Computed values

formula; case; method; result
gaseous InMeCl; name: chloro(methyl)indium; ωB97M-V//ωB97X-D3(BJ); "contribution of indium 5s atomic orbitals to the molecular orbital that loses an electron on vertical ionization 33 %; contribution of indium 5p atomic orbitals to the molecular orbital that loses an electron on vertical ionization 25 %; contribution of carbon 2p atomic orbitals to the molecular orbital that loses an electron on vertical ionization 20 %; contribution of chlorine 3p atomic orbitals to the molecular orbital that loses an electron on vertical ionization 12 %; vacated-MO fraction outside the free atoms' occupied AO shells (vertical ionization) 7 %; rms radius of the orbital vacated by ionization without geometry relaxation 2.0 Å"
gaseous In(CF3); name: (trifluoromethyl)indium; ωB97M-V//ωB97X-D3(BJ); "contribution of indium 5s atomic orbitals to the molecular orbital that loses an electron on vertical ionization 26 %; contribution of indium 5p atomic orbitals to the molecular orbital that loses an electron on vertical ionization 23 %; contribution of fluorine 2p atomic orbitals to the molecular orbital that loses an electron on vertical ionization 18 %; contribution of carbon 2p atomic orbitals to the molecular orbital that loses an electron on vertical ionization 17 %; contribution of carbon 2s atomic orbitals to the molecular orbital that loses an electron on vertical ionization 11 %; vacated-MO fraction outside the free atoms' occupied AO shells (vertical ionization) 6 %"